DFT results

1. Co (P6₃/mmc, hexagonal), H atoms dispersed at random in the lattice interstices, 6.2 per 100 host sites, ferromagnetic initial configuration, static lattice, directionally averaged: r2SCAN + Kubo-Greenwood on PBEsol geometries (remark: not checked against measurements; the extrapolation to zero broadening is over 20% unsure; may be somewhat high, as the method gives the perfect crystal a resistivity too; functionals differ widely on it; this functional tends to overestimate metals' moments) spin-up residual resistivity (spin parallel to the initial moments) 25 μΩ cm, ρ_0↓ (↓ = spin antiparallel to the starting moments) 15 μΩ cm
2. Al1 N1, Al-site Sb (Sb_Al), in the q = -2 charge state: DFT-HSE06 (remark: from a small supercell, whose images affect the defect strongly) d(Sb–N) for the 2 closest N atoms 2.12 Å, Sb–N stretching force constant for the 2 nearest N neighbors 10.2 eV/Å², distance between Sb and its 3rd closest N neighbor 2.51 Å, Sb–N stretching force constant for the 3rd nearest N atom 1.6 eV/Å², distance between Sb and its 4th closest N neighbour 2.78 Å, Sb–N stretching force constant for the 4th nearest N atom 1.9 eV/Å²
3. amorphous phase of In-Ga-Zn-O with 1:1:2 cation stoichiometry, O atom (bonded to 2 Ga and 1 Zn; 3.30 Å from the defect) at interstitial H (charge +1; as a hydroxyl; nearest metals In at 2.5 Å, Zn at 2.5 Å, Zn at 2.5 Å, Ga at 2.9 Å and In at 3.2 Å): DFT-r2SCAN (remark: such values missed their lab check; a learned potential made the glass) ¹⁷O C_Q 5.05 MHz, quadrupolar asymmetry parameter η_Q 0.07
4. a shorted capacitor of tetragonal (P4mm) PbTiO3 (001) between Pt(001) electrodes, 17 cation planes thick, ending in PbO, fcc Pt strained to fit the film, single domain, with Ba in place of all the outermost cations at its top interface: PBEsol on r2SCAN+rVV10 geometries (remark: not checked against measurements; carriers spilled into the film in r2SCAN+rVV10, so barriers and fields reflect a pinned band edge, not the interface; an interface reacted; such voltages were far off in lab checks, mostly with the wrong sign) V_bi at D = 0 (top electron barrier minus bottom) -0.38 V
5. amorphous phase of In-Ga-Zn-O with 2:1:2 cation stoichiometry, Zn atom (bonded to 4 O; 2.46 Å from the defect) at interstitial H (charge +1; as a hydroxyl; nearest metals Zn at 2.5 Å, Zn at 2.5 Å, Zn at 2.5 Å, In at 2.6 Å and In at 2.7 Å): LAK on r2SCAN geometries (remark: such values missed their lab check; a learned potential made the glass; the structure isn't a minimum in HSE06; the sign means little, as η is near 1) C_Q(⁶⁷Zn) 17.5 MHz
6. gas-phase dissociative electron attachment e⁻ + SiMe3(OiPr) → SiMe3 + OiPr⁻: r2SCAN-D4//ωB97X-D3(BJ) (remark: not checked against measurements) minimum energy thermochemically required for the reaction at 0 K 3.11 eV
7. gas-phase dissociative ionization e⁻ + Ir(MeCp)(C4H6) → Ir(C4H6)⁺ + MeCp + 2 e⁻, ligand: butadiene: B2GP-PLYP-D3(BJ)//ωB97X-D3(BJ) (remark: not checked against measurements) minimum energy thermochemically required for the reaction at 0 K 11.92 eV
8. isolated slab with 6 metal-atom layers built from bulk P21/c HfO₂ in the (010) orientation, adsorbate-free: r2SCAN+rVV10 (remark: not checked against measurements) surface stress along the 5.09 Å cell edge (tensile positive) 0.92 N/m, τ_⊥ (surface stress normal to the 5.09 Å cell edge, tension positive) 5.23 N/m, absolute in-plane shear surface stress parallel to the 5.09 Å cell edge 0.34 N/m
9. [Sn(SO₄)(OH)₂(H₂O)₃] in water, octahedral, singlet, ligand bound by 1 sulfuryl O; ligand, in any protonation state: sulfate: ωB97M-V/SMD//B3LYP-D4 with 12 explicit outer waters total IAO charge of the explicit outer hydration shell 0.14 e
10. Al1 Rh1 (Pm3̄m, cubic), unsupported (111) film with a thickness of 0.77 nm, made, 9 atomic layers, symmetric Al termination: DFT-r2SCAN (remark: not checked against measurements) energy per atom relative to the bulk crystal at 0 K (excess atoms referenced to Al metal) 0.347 eV per atom, excess energy normalised by nominal surface area (T = 0 K, extra atoms referred to aluminum metal) 1.63 J/m²
11. 8-formula-unit anatase TiO₂ cell containing 1 Zn_Ti and 1 oxygen vacancy (V_O), lowest-energy ordering found, stress-free Cm structure, ideal anatase setting with a ≤ b, clamped single-domain response at 0 K: r2SCAN+rVV10 with PBEsol's Born charges and ε∞ (remark: this method missed its lab check; the cell is polar, so this may be a frozen ferroelectric's response) lowest principal value of the static dielectric constant κ 22.2, second-largest principal static dielectric constant 37.3, max. principal static k-value 53.4
12. gaseous TaI4, name: tantalum tetraiodide: r2SCAN-D4//ωB97X-D3(BJ) (remark: not checked against measurements) vertical ionization energy 6.53 eV, adiabatic ionization potential 6.55 eV, EA (adiabatic) 2.37 eV
13. W (Im3̄m, cubic), unsupported (111) film with a thickness of 3.02 nm, made, 33-layer slab at 300 K, current in the [12̄1] direction: PBEsol on rescaled r2SCAN geometries (remark: not checked against measurements) width-normalized ballistic conductance at ΔE_F = -0.2 eV 19.5 G₀/nm, width-normalized ballistic conductance at ΔE_F = -0.1 eV 17.5 G₀/nm, width-normalized ballistic conductance at ΔE_F = +0.1 eV 17.4 G₀/nm, width-normalized ballistic conductance at ΔE_F = +0.2 eV 18.6 G₀/nm
14. clean Cu(111), MoO2Cl2 adsorbed on a full inhibitor layer of pyridine (bound by pyridine → C5H4N* + ½ H2; 4.7 per nm²), less one molecule per cell,, 1.48 nm² supercell: r2SCAN+rVV10 (remark: not checked against measurements; the inhibitors move aside, over an unknown barrier) molecular adsorption energy (negative if bound) -1.65 eV
15. electron-impact ion-pair formation from gas-phase Co(SiH₃)(CO) producing Co(SiH₃)⁻ and CO⁺: B2GP-PLYP-D3(BJ)//ωB97X-D3(BJ) (remark: not checked against measurements; the double hybrid and the other functionals disagree; a ground state's spin is unsure; an electronic state is unsure) minimum energy thermochemically required for the reaction at 0 K 15.36 eV
16. Ir(111) slab, initially bare, with S surface coverage of 15.7 atoms per square nanometre, reaction S(g) → S(surface), 0.76 nm² surface cell: RPBE//r2SCAN+rVV10 (remark: r2SCAN+rVV10 missed its lab check; a rebuilt layer, which a real surface needn't reach) ΔE_r averaged over coverage from 0 to this value -3.29 eV
17. wurtzite-structure AlN containing 8.33 at.% strontium and 8.33 at.% zirconium relative to total cations, zero stress, single Al₄₀Sr₄Zr₄N₄₈ SQS, monodomain state: DFT (LDA) (remark: the same calculation in r2SCAN+rVV10 missed its lab check) piezo coefficient d33 9.1 pm/V, piezo coefficient d31 -3.9 pm/V, piezo coefficient d15 -4.9 pm/V, effective thin-film piezoelectric constant d33,f, clamped in plane, along c 5.88 pm/V
18. CH₃ adsorbed on the Al-terminated Al₃Ti(110) surface: rev-vdW-DF2 minimum adsorbate–surface C–Al distance 2.01 Å, C–H bond distance in the adsorbate 1.10 Å
19. Ga1 In1 O4 Zn1 (P2/m, monoclinic), Zn-site Mg next to a F interstitial defect (Mg_Zn–Fᵢ), Ga and Zn ordered in rows, charge 0, spin 1/2, about C1 symmetry, nucleus: O with 1 Ga at 1.88 Å and 2 Zn at 1.97 to 2.02 Å, 2.27 Å from the atom with the most spin: r2SCAN on HSE06 geometries (remark: a lower, rearranged state exists; in a test radical the isotropic part was over 25% off the all-electron value) ¹⁷O isotropic hyperfine coupling constant -84.0 MHz, A_dip(¹⁷O) (A∥ = A_iso + 2A_dip) -53.2 MHz
20. gas-phase reaction GaH3(NH3) → GaH3 + NH3: ωB97M-V//PBE0-D3(BJ) (remark: this method missed its lab check) reaction enthalpy for bond cleavage at 298 K 81.4 kJ/mol, Gibbs free energy change of the reaction at 298 K and 1 bar 43 kJ/mol, Gibbs free energy change of the reaction at 500 K and 1 bar 18 kJ/mol, Gibbs free energy change of the reaction at 700 K and 1 bar -8 kJ/mol
21. isolated slab with 2 metal-atom layers built from bulk P21/c ZrO₂ in the (1̄11) orientation, equilibrium in-plane lattice, per-area values based on the as-cut area, adsorbate-free: HSE06 on r2SCAN+rVV10 geometries (remark: not checked against measurements; the k-mesh can miss a band edge) bulk-referenced electron affinity (average of the two surfaces) 2.61 eV
22. single N₂ molecule in an interstitial position in amorphous 2:1 In-Zn oxide, at a site beside a void where it rests at charge 0 as an N2 molecule, with N bonded to Zn at 2.14 Å, and N bonded to Zn at 2.24 Å, Fermi level at the conduction band minimum, against N2 gas: DFT-HSE06 (remark: a learned potential made the glass; not checked against measurements; without dispersion; one site in one model) E_f (q = 0) 1.77 eV
23. acid-base equilibrium [OsO₄(OH)]⁻ + H₂O ⇌ H⁺ + [OsO₄(OH)₂]²⁻ in water: ωB97M-V/SMD//B3LYP-D4 with no outer waters and a literature proton hydration energy (remark: this method missed its lab check; the method's mean absolute error on like measurements is 4.1 log units) negative base-10 logarithm of the acid dissociation constant at 25 °C 21.9, standard Gibbs free energy change for the reaction at 25 °C 125.2 kJ/mol
24. gaseous WO(OH)⁻, triplet, anion of: hydroxooxotungsten: ωB97X-D3(BJ) (remark: a ground state's spin is unsure) shortest W–O bond length (central atom to ligand) 1.730 Å, center-to-ligand d_max(W–O) 1.954 Å, O–W–O angle 154 °